{"formula": "BiHgK", "sg": "P3m1, no. 156", "case": "element: Hg", "xc": "r2SCAN+rVV10", "V_zz(Hg) [10²¹ V/m²]": 42.26, "η_Q(Hg)": 0.00, "quadrupole coupling of ²⁰¹Hg [MHz]": 395.4, "quadrupole resonance frequency of ²⁰¹Hg [MHz]": 197.7}